a single H atom inserted into amorphous Ti42Si8N50 (in one cell, at the highest saddle of the easiest endless path, with nearby atoms N 1.51, Ti 1.88, Si 1.94 Å away, without zero-point energy) was studied in RPBE on rescaled r2SCAN geometries (remark: not checked against measurements; the glass itself settled at a site, which makes this unsure; for H in metallic glasses such barriers are mostly above the measured ones; a learned potential made the glass), where its diffusion energy barrier equals 1.59 eV.

Within optB88-vdW//rev-vdW-DF2, Mo(321): SiHSiH* → 2 SiH* (remark: not checked against measurements) is found to have a surface reaction energy ΔE, each adsorbate in its own cell of -0.25 eV.

Within r2SCAN+rVV10, SrTiO3 perovskite with 2 Al on Ti sites and 1 oxygen vacancy per 8 f.u. (lowest arrangement found, stress-free, space group Amm2) (remark: not checked against measurements; its symmetry isn't settled) is found to have an O character of the VBM of 0.99 and a Ti weight at the conduction band minimum (CBM) of 0.95.

ClF3 adsorbate on the (101) surface of α-cristobalite SiO2 bearing 2.4 Me3SiO– and 2.4 OH groups per nm² (non-dissociative adsorption, θ = 0.61 nm⁻²) was studied in rev-vdW-DF2//r2SCAN+rVV10 (remark: not checked against measurements; distant slab atoms move, so it may depend on the cell's size; one of several forms of this termination; at best metastable, as a reacted form is lower in r2SCAN+rVV10), where its Ead (negative values indicate attraction to the surface) equals -0.66 eV.

the gas-phase reaction Zr(CF3)Cl3 → ZrCl3 + CF3 was studied in PBE0-D3(BJ), where its interatomic distance from zirconium to the carbon atom of the leaving ligand in the reactant equals 2.289 Å, its total Wiberg-Mayer bond index to the leaving ligand equals 0.73, its relaxed force constant of the breaking bond equals 175 N/m, its q_Bader(leaving ligand) in the reactant equals -0.57 e and its vertical electronic dissociation energy (unrelaxed fragments) equals 295 kJ/mol.

a-InGaZnO4:Cl_i (site optimized at q = -1 to chloride, Cl bound to In neighbors at 2.57 Å, 2.71 Å and 2.99 Å, εF at the CBM, Cl chemical potential from ½Cl2) was studied in HISS (remark: a learned potential made the glass; not checked against measurements; one site in one model), where its formation energy in charge state -1 equals -1.64 eV.

Ti_i in monoclinic HfO2 in #14 (μ_tot(q = +3) = 1 μB, μ_tot(q = +2) = 0 μB) was studied in DD-r2SCAN (remark: the spin is unsure; a lower electronic state was found; such values missed their lab check), where its full width at half maximum of the emission band at 0 K for electron capture at charge +3 equals 0.49 eV.

Ta_i in AlSb was studied in r2SCAN+rVV10, where its tantalum Bader net charge at a total defect charge of +2 equals 0.51 e, its tantalum Bader net charge at a total defect charge of +1 equals 0.17 e, its tantalum Bader net charge at a total defect charge of 0 equals -0.08 e and its tantalum Bader net charge at a total defect charge of -1 equals -0.35 e.

the gas-phase dissociative ionization e⁻ + AlMe2F → AlMe2 + F⁺ + 2 e⁻ was studied in ωB97M-V//ωB97X-D3(BJ) (remark: not checked against measurements), where its 0 K thermochemical threshold energy equals 24.40 eV.

the wet-etch step in which aqueous F⁻ breaks the In-O bond of the In2O3 cluster model In(OH)2(H2O)-OIn(OH)2(H2O) (plus 3 explicit H2O, etchant conc. 1 M, route beginning with attachment of the incoming group to the metal) was studied in ωB97M-V/SMD//B3LYP-D4 (remark: this method missed its lab check; the metal has fewer neighbors than in many solids, so may react far more easily than its film; the metal may hold too few waters; ωB97M-V's barriers on metals are below measured ones; forms with a further bridge, which can be much lower, were left out), where its largest free energy barrier at 25 °C measured from the reactants or any preceding minimum equals 31.0 kJ/mol and its log10 of the per-bond transition state theory rate in s⁻¹ at 25 °C in 1 M etchant equals 7.4.

CH3NH* → CH2NH* + H* on the Si-terminated Mo3Si(110) surface was studied in r2SCAN+rVV10//rev-vdW-DF2 (remark: not checked against measurements), where its surface reaction energy ΔE, each adsorbate in its own cell equals 0.70 eV.

A C atom (in CH3AlCl; bonded to 3 H and Al) of the adsorbed product of the step N-H* + AlMe2Cl → N-AlMeCl* + CH4 on Si3N4(0001) (β phase, NH2: 6.0 nm⁻², NH: 6.0 nm⁻²) (surface coverage 0.67 nm⁻²) was studied in HSE06 ΔSCF on r2SCAN+rVV10 geometries (remark: not checked against measurements; the product may have lower forms), where its C 1s core-electron binding energy shift (ΔCEBE) relative to C attached to 3 H and Al in an isolated (CH3)2AlCl molecule equals -2.58 eV.

the surface reaction AlH(CH3)Br_ads → AlHBr_ads + CH3_ads on Al3Ti(110), Al termination was studied in harmonic transition-state theory on rev-vdW-DF2 (remark: this method missed its lab check on barriers; the saddle is mainly another motion than the bond's breaking), where its log10 of the forward rate constant in s⁻¹ at 200 °C equals 7.2, its log10 of the forward rate constant in s⁻¹ at 300 °C equals 8.1, its log10 of the forward rate constant in s⁻¹ at 400 °C equals 8.7, its log10 of the reverse rate constant in s⁻¹ at 300 °C, per site at unit coverages equals 11.5 and its log10 of the reactive sticking probability at 300 °C equals 0.0.

Within RPBE//rev-vdW-DF2, CH3CO* → CH3* + CO* on Ru(10-15) is found to have an activation barrier relative to the adsorbed reactant of 0.56 eV.

The reaction Si-OH + HF → Si-F + H2O of one molecule with one Si-OH bond in amorphous SiO2 (OH/Si = 1/6, modeled as Si36O75H6) (at a 1.61 Å scissile bond chosen as representative, where the attacked silicon has 4 O ligands and the leaving oxygen binds 1 H and 1 Si at 119° to the bond) was studied in transition-state theory on r2SCAN+rVV10 (remark: not checked against measurements; the glass is a bond-switching model; may be several orders of magnitude too high; a higher saddle may lie on the way; no tunnelling or back reaction), where its common logarithm of the rate constant in s⁻¹ at T = 25 °C, given a molecule neighboring the bond equals -5.4 and its log10 of the reaction rate per bond in s⁻¹ at 25 °C, in equilibrium with the gas at 1 bar equals -5.8.

An O atom (neighbours Zn at 2.01 Å (which has 4 O), In at 2.17 Å (5 O), In at 2.19 Å (5 O), In at 2.42 Å (5 O); 2.49 Å from the defect) at an O vacancy holding two H (charge 0; as two H on metals; the missing O was bonded to 2 In and 2 Zn; nearest metals Zn at 2.0 Å, In at 2.1 Å, In at 2.2 Å, Zn at 2.5 Å and Zn at 3.4 Å) in amorphous In-Ga-Zn oxide (In:Ga:Zn = 2:1:1) was studied in r2SCAN ΔSCF (remark: not checked against measurements; a learned potential made the glass), where its O 1s core-level binding energy shift relative to the O average in the defect-free film equals -0.21 eV.

Within r2SCAN+rVV10, the reaction Al-O + HBr → Al-Br + H-O of one molecule with one Al-O bond in glassy Al2O3 (attack at the Al of one AlO4 unit, 1.74 Å bond taken as typical, leaving O shared by 3 Al at 114° and 116° to this bond) (remark: barely checked against measurements; a learned potential made the glass; other bonds change too; probably about 0.2 eV too low, to judge by coupled cluster on molecules; the search is unsure in glasses with a metal; the highest of 2 saddles; the attacked bond doesn't fully break; a higher saddle may lie on the way; the search may have missed a lower form) is found to have an ETS (vs. free gas + empty glass) of 2.76 eV.

Within HSE06 on r2SCAN+rVV10 geometries, r-TiO2 (rutile phase) (epitaxial (111) film with 50% of the strain needed to match RhO2, C2/m symmetry) (remark: not checked against measurements; its symmetry isn't settled) is found to have a theoretical energy band gap of 3.42 eV.

the reaction Hf(N(CH3)2)(NH3)* → Hf(HN(CH3)2)(NH2)* on Hf/N-terminated HfN(100) was studied in harmonic transition-state theory on rev-vdW-DF2 (remark: this method missed its lab check on barriers; the program warned about an electronic state; further bonds break past the saddle), where its log10 of the forward rate constant in s⁻¹ at 200 °C equals 1.1, its log10 of the forward rate constant in s⁻¹ at 300 °C equals 3.0, its log10 of the forward rate constant in s⁻¹ at 400 °C equals 4.3 and its log10 of the reverse rate coefficient in s⁻¹ at 300 °C equals 2.7.

(H2)_i in a-InGaO (In:Ga = 3:1) was studied in r2SCAN (remark: a learned potential made the glass; not checked against measurements), where its scatter (one standard deviation) among sites beside voids of the lowest single-step reaction barrier from H2 to one H on a metal atom and an OH group in charge state 0 equals 0.16 eV and its H2 migration barrier standard deviation (lowest single hop per site, over sites next to voids, defect charge 0) equals 0.69 eV.

Within PBEsol, a kink in the A step (close-packed, with a square microfacet) on the (111) surface of Cu in Fm-3m (unreconstructed, from the vicinal (9 7 13) surface with kinks 6.3 Å apart and terraces 8.5 Å wide) (remark: the same calculation in r2SCAN+rVV10 missed its lab check) is found to have an E_kink of 149 meV, an estimated mean separation of thermally excited kinks (25 °C, independent-kink approximation) of 42 nm, an estimated mean separation of thermally excited kinks (200 °C, independent-kink approximation) of 5.1 nm and an estimated mean separation of thermally excited kinks (400 °C, independent-kink approximation) of 1.9 nm.

Within RPBE ΔSCF on r2SCAN+rVV10 geometries, a C atom (bonded to H and 2 C; one of 4 alike) of intact adsorbed benzotriazole on bare, unpassivated (100) TiN (surface coverage 0.86 nm⁻²) (remark: not checked against measurements) is found to have a core-level C 1s binding-energy shift (relative to C bonded to H and 2 C in gaseous benzotriazole, 1.38 and 1.40 Å from its heavy neighbours, after adding the adsorbate-free surface's work function) of -3.33 eV.

Within DD-RSH-CAM, Sb_Al in ordered Sc0.125Al0.875N in #8 (chemically ordered alloy, 2a site, 4 N neighbors, mean bond length 1.91 Å) is found to have a Sb–N nearest-neighbour bond length for charge +2 of 1.95 Å, a distance of the Sb atom from the lattice site, charge +2 of 0.03 Å, a Sb–N nearest-neighbour bond length for charge 0 of 2.05 Å, a distance of the Sb atom from the lattice site, charge 0 of 0.07 Å, a Sb–N nearest-neighbour bond length for charge -1 of 2.17 Å and a distance of the Sb atom from the lattice site, charge -1 of 0.22 Å.

F_O in amorphous In-Ga-Zn-O (In:Ga:Zn = 2:3:1) (O site, original bond lengths 1.83 Å (Ga), 2.01 Å (In), 2.33 Å (In), Fermi energy at the CBM, relative to ½F2 and ½O2) was studied in r2SCAN (remark: a learned potential made the glass; not checked against measurements; one site in one model), where its formation energy in charge state +1 equals -0.82 eV.